{"compound": "changchengite (IrBiS)", "system": "-3.6% strain along the [001] axis, no transverse cell relaxation", "method": "vdW-DF-cx", "calculated smallest direct gap [eV]": 1.153}
{"compound": "ZrPt2Se6", "space_group": "C2/m", "system": "(001) in-plane biaxial strain of +2.4%", "method": "PBEsol0", "calculated band gap [eV]": 1.51}
{"compound": "CdPb4Se3Te2", "space_group": "Cm", "method": "DFT-r2SCAN", "hole mass (harmonic mean over directions) [m_e]": 0.198, "shear modulus (Hill average) [GPa]": 21.44, "Young's modulus (Hill average) [GPa]": 56.06, "Poisson's ratio (Hill average)": 0.307, "longitudinal speed of sound in a polycrystal [km/s]": 3.127}
{"compound": "radium oxide (RaO)", "space_group": "P63/mmc", "method": "DFT-PBEsol", "volume [Å³ per atom]": 21.9}
{"compound": "Zr5SSe9", "space_group": "P3m1", "system": "(0001) in-plane biaxial strain of -2%", "method": "HSEsol", "calculated smallest direct gap [eV]": 1.519}
{"compound": "HfSn2PtS8", "space_group": "P2/m", "method": "rev-vdW-DF2", "hole mass (harmonic mean over directions) [m_e]": 0.921}
{"compound": "CeCdPO", "space_group": "R-3m", "method": "BEEF-vdW", "remark": "doubtful: it includes the strain energy of another functional's geometry", "energy of formation [eV per atom]": -1.71}
{"compound": "Mg2ScWO6", "space_group": "R3", "method": "DFT-r2SCAN", "volume [Å³ per atom]": 10.9}
{"compound": "rock-salt vanadium mononitride", "system": "under 12 GPa", "method": "GW (G0W0@PBEsol)", "calculated band gap [eV]": 0.00, "measured": "VN (NaCl type, Fm-3m) at ambient pressure: band gap 0 eV (a metal, no gap)"}
{"compound": "Mg3Lu4Al", "space_group": "P4/mmm", "method": "WC", "density of states within about 0.2 eV of the Fermi level [states/eV per atom]": 0.838}
{"compound": "CrRuP", "space_group": "Pnma", "system": "at 2.5 GPa", "method": "DFT-HSE06", "calculated smallest direct gap [eV]": 0.566, "largest spin moment on one atom [μB]": 3.423, "median energy of the optical transitions [eV]": 2.445}
{"compound": "Ac2OH4", "space_group": "R-3m", "method": "DFT-PBEsol", "bulk modulus [GPa]": 83}
{"compound": "SrCa4Mg", "space_group": "P4/mmm", "method": "MACE-MPA-0 (machine-learned potential)", "remark": "without LO-TO splitting", "top optical phonon [cm⁻¹]": 176}
{"compound": "1T-hafnium disulphide", "space_group": "P-3m1", "method": "CAM-B3LYP", "calculated band gap [eV]": 4.53, "measured": "band gap 1.96 eV"}
{"compound": "Mn5SeTe4", "space_group": "I-4m2", "system": "↑↓↑↓ spin stacking of (110) planes", "method": "DFT-PBEsol", "volume [Å³ per atom]": 27.5}
{"compound": "Ta2MoMn", "space_group": "Fm-3m", "method": "MACE-MPA-0 (machine-learned potential)", "lowest optical phonon at the zone centre (negative if imaginary) [cm⁻¹]": 149.5}